Calculated properties

Q: What does r2SCAN+D3(BJ) give for a sheet of MoVSe4 (Pm) (1 layer)?
A: The mean distance to the nearest neighbour is 2.487 Å, the height between the outermost atoms is 3.290 Å, the lattice constant a is 3.310 Å and the lattice constant b is 5.743 Å.

Task: estimate the r²SCAN result for the TaRu5Si4 (1 0 1) surface (P4/mmm) (8.6 Å film).
Answer: mean distance to the nearest neighbour 2.437 Å, distance between the film's outermost nuclei 7.616 Å and shortest distance between two atoms 2.331 Å

Task: estimate the r²SCAN result for the Ba3Ga2Ge2 (0 1 0) surface (Immm) (7.5 Å film).
Answer: mean distance to the nearest neighbour 2.932 Å, distance between the film's outermost nuclei 5.431 Å and shortest distance between two atoms 2.525 Å

Q: What does PBEsol give for the Fe3Pt2Pd (0 0 1) surface (P2/m) (19.6 Å film)?
A: The mean distance to the nearest neighbour is 2.624 Å, the distance between the film's outermost nuclei is 17.36 Å and the shortest distance between two atoms is 2.585 Å.

Q: What does r²SCAN give for the Pd4BiAs3 (0 1 0) surface (Imm2) (6.0 Å film)?
A: The mean distance to the nearest neighbour is 2.533 Å, the distance between the film's outermost nuclei is 4.895 Å and the shortest distance between two atoms is 2.480 Å.

Q: What does r²SCAN give for the CaCuAs (11-20) surface (P-6m2) (4.1 Å film)?
A: The mean distance to the nearest neighbour is 2.476 Å, the distance between the film's outermost nuclei is 1.965 Å and the shortest distance between two atoms is 2.280 Å.

Task: estimate the r²SCAN result for the LaPtGe3 (1 0 0) surface (I4mm) (4.5 Å film).
Answer: mean distance to the nearest neighbour 2.645 Å, distance between the film's outermost nuclei 2.918 Å and shortest distance between two atoms 2.481 Å

Q: What does r²SCAN give for the NiSe2 (1 1 0) surface (I41/amd) (9.7 Å film)?
A: The mean distance to the nearest neighbour is 2.345 Å, the distance between the film's outermost nuclei is 8.799 Å and the shortest distance between two atoms is 2.318 Å.

Task: estimate the r²SCAN result for the Co2Pt (1 0 0) surface (Pnma) (7.7 Å film).
Answer: mean distance to the nearest neighbour 2.453 Å, distance between the film's outermost nuclei 6.450 Å and shortest distance between two atoms 2.416 Å

Task: estimate the PBEsol result for a (100) film of CaAuGa (about 8 Å thick (on the ordered crystal's own axes), with Y for the outermost Ca).
Answer: mean distance to the nearest neighbour 2.729 Å, height between the outermost atoms 6.404 Å and distance from a replaced site to the nearest atom of the rest of the film 2.850 Å

Q: What does r²SCAN give for the La2O (1 1 0) surface (P4/mmm) (7.7 Å film)?
A: The mean distance to the nearest neighbour is 2.531 Å, the distance between the film's outermost nuclei is 5.375 Å and the shortest distance between two atoms is 2.448 Å.

Task: estimate the r²SCAN result for the AuAg2Sn4 (0 0 1) surface (C2/m) (11.0 Å film).
Answer: mean distance to the nearest neighbour 2.815 Å, distance between the film's outermost nuclei 9.059 Å and shortest distance between two atoms 2.770 Å

Task: estimate the PBEsol result for a (0001) slab of TaNb2Co9 (about 12 Å thick (on the ordered crystal's own axes), with Al for the outermost Co).
Answer: mean distance to the nearest neighbour 2.459 Å, height between the outermost atoms 11.13 Å and distance from a replaced site to the nearest atom of the rest of the film 2.612 Å

Q: What does r²SCAN give for the SrBi2O6 (11-20) surface (P-31m) (5.6 Å film)?
A: The mean distance to the nearest neighbour is 2.085 Å, the distance between the film's outermost nuclei is 4.768 Å and the shortest distance between two atoms is 1.955 Å.

Task: estimate the HSE06 result for the MgZn3S4 (0 1 0) surface (Cm) (9.6 Å film).
Answer: mean distance to the nearest neighbour 2.315 Å, distance between the film's outermost nuclei 8.113 Å and shortest distance between two atoms 2.248 Å

Q: What does r²SCAN give for the SrLaCu2Sb2 (11-20) surface (P-3m1) (6.6 Å film)?
A: The mean distance to the nearest neighbour is 2.797 Å, the distance between the film's outermost nuclei is 4.689 Å and the shortest distance between two atoms is 2.539 Å.